{"compound": "gas-phase abstraction Mo((CH3)3CN)2Cl2 + H → Mo(CH3C(CH2)(CH3)N)((CH3)3CN)Cl2 + H2", "method": "ωB97X-D3(BJ)", "remark": "a species has a lower, rearranged form", "q_Mo (Hirshfeld, product 1) [e]": 0.70}